Simulation summary

crystal, symmetry, system, method, remark, result
monoclinic ZrO2, No. 14, "tantalum on the zirconium site paired with the oxygen self-interstitial, charge -1, atom: Zr with 8 O at 2.05 to 2.40 Å, 2.3 Å from the defect", HSE06 ΔSCF on r2SCAN geometries, "such values missed their lab check, which had only other elements", Zr 3d binding energy shift with respect to the pristine bulk -0.25 eV
orthorhombic Hf0.5Zr0.5O2(100) on amorphous Al2O3, -, Zr atom (bonded to 6 O at 2.12 to 2.29 Å; 2.1 Å from the defect's centre; 1.4 Å into the orthorhombic Hf0.5Zr0.5O2 from the interface) at an O vacancy (charge -1; spin moment 1 μB; at the interface) in a stack, PBEsol ΔSCF on HSE06 geometries, atoms' shifts narrowly missed their lab check; one small model of the interface; the alloy is an ordered stand-in; the mean of any spin-split line, Zr 3d core-level binding-energy shift relative to the mean line inside the defect-free orthorhombic Hf0.5Zr0.5O2 -1.79 eV
ordered Hf0.5Zr0.5O2, No. 7, "fluorine on the oxygen site paired with lanthanum on the hafnium site, polar orthorhombic phase, Hf and Zr in alternate (001) planes, charge -2, on the O site with 2 Zr at 2.04 to 2.16 Å and 1 Hf at 2.13 Å, atom: Zr with 6 O at 2.10 to 2.54 Å and 1 F at 2.17 Å, 2.2 Å from the defect", PBEsol ΔSCF on r2SCAN geometries, "such values missed their lab check, which had only other elements", Zr 3d binding energy shift with respect to the pristine bulk -1.64 eV
baddeleyite-type HfO2, -, "niobium on the hafnium site paired with zirconium on the hafnium site, charge +1, atom: Zr with 7 O at 2.04 to 2.25 Å, part of the defect", HSE06 ΔSCF on r2SCAN geometries, "such values missed their lab check, which had only other elements", Zr 3d XPS chemical shift vs. Zr on the Hf site (q = 0) 0.27 eV
wurtzite AlN, No. 186, "yttrium on the aluminum site paired with zirconium on the aluminum site, charge +1, atom: Zr with 5 N at 2.03 to 2.76 Å, part of the defect", PBEsol ΔSCF on r2SCAN geometries, "such values missed their lab check, which had only other elements", Zr 3d XPS chemical shift vs. Zr on the Al site (q = +1) -0.20 eV
layer of (100)-oriented o-Hf0.5Zr0.5O2 with an amorphous SiO2 underlayer, -, Zr atom (bonded to 6 O at 2.04 to 2.30 Å and 1 Si at 2.76 Å; 2.1 Å from the defect's centre; 1.3 Å into the orthorhombic Hf0.5Zr0.5O2 from the interface) at an O vacancy (charge -2; 0.4 Å into the orthorhombic Hf0.5Zr0.5O2 from the interface) in a stack, PBEsol ΔSCF on HSE06 geometries, atoms' shifts narrowly missed their lab check; one small model of the interface; the alloy is an ordered stand-in, Zr 3d core-level binding-energy shift relative to the mean line inside the defect-free orthorhombic Hf0.5Zr0.5O2 -1.43 eV; initial-state (ground-state) contribution to the Zr 3d CLS vs. the mean line in pristine orthorhombic Hf0.5Zr0.5O2 -0.96 eV; final-state (screening) component of the Zr 3d binding-energy shift with respect to the mean peak position inside the orthorhombic Hf0.5Zr0.5O2 without the defect -0.47 eV
α-Al2O3, No. 167, "yttrium on the aluminum site paired with zirconium on the aluminum site, charge +1, atom: Zr with 6 O at 2.00 to 2.12 Å, part of the defect", HSE06 ΔSCF on r2SCAN geometries, "such values missed their lab check, which had only other elements", Zr 3d XPS chemical shift vs. Zr on the Al site (q = +1) -0.18 eV
"metal–insulator–metal stack of o-Hf0.5Zr0.5O2 and two W(001) contacts, enriched in oxygen by 6.0 atoms per nm²", -, Zr atom (bonded to 6 O at 2.03 to 2.25 Å and 1 F at 2.09 Å; bonded to the added F; 3.2 Å into the orthorhombic Hf0.5Zr0.5O2 from the electrode's outer plane that the polarization points towards) at interstitial F (2.5 Å into the orthorhombic Hf0.5Zr0.5O2 from the electrode's outer plane that the polarization points towards) in a stack, LAK ΔSCF on r2SCAN geometries, "atoms' shifts narrowly missed their lab check; one small model of the interface; the stack has a lower, rebuilt form; includes a wider rearrangement of the stack; without the defect, a final state screened by an electron from the metal, up to 1 eV under the poorly screened one; a final state screened by an electron from the metal, up to 1 eV under the poorly screened one", change in the same atom's Zr 3d binding energy on introducing the defect 0.18 eV
Hf0.5Zr0.5O2/SiO2 on Si(001), -, Zr atom (bonded to 6 O at 1.96 to 2.17 Å; 2.6 Å from the defect's centre; 0.2 Å into the amorphous SiO2 from the SiO2/Hf0.5Zr0.5O2 interface nearest the channel's lower face) at an O vacancy (charge 0; 0.8 Å into the amorphous SiO2 from the SiO2/Hf0.5Zr0.5O2 interface nearest the channel's lower face) in a stack, PBEsol ΔSCF on HSE06 geometries, "atoms' shifts narrowly missed their lab check; one small model of the interface; atoms move off their sites; without the defect, a final state kept from drawing electrons into an empty level; a final state kept from drawing electrons into an empty level", "change in the same atom's Zr 3d binding energy on introducing the defect -0.02 eV; Zr 3d initial-state shift referenced to the same atom without the defect -0.01 eV; Zr 3d chemical shift due to final-state effects, relative to the same atom in the defect-free system -0.01 eV"
β-Ga2O3, No. 12, "zirconium on the gallium site paired with the oxygen self-interstitial, charge +1, on the Ga site with 6 O at 1.94 to 2.07 Å and the O site with 3 Ga at 1.84 to 1.94 Å, atom: Zr with 7 O at 2.04 to 2.21 Å, part of the defect", HSE06 ΔSCF on r2SCAN geometries, "such values missed their lab check, which had only other elements", Zr 3d XPS chemical shift vs. Zr on the Ga site (q = +1) -0.04 eV
a-ZrO2-coated a-Al2O3, -, Zr atom (bonded to 6 O at 1.98 to 2.79 Å; 2.3 Å from the defect's centre; 1.7 Å into the amorphous ZrO2 from the interface) at an O vacancy (charge +2; 1.8 Å into the amorphous ZrO2 from the interface) in a stack, HSE06 ΔSCF, atoms' shifts narrowly missed their lab check; one small model of the interface; includes a wider rearrangement of the stack, change in the same atom's Zr 3d binding energy on introducing the defect 0.56 eV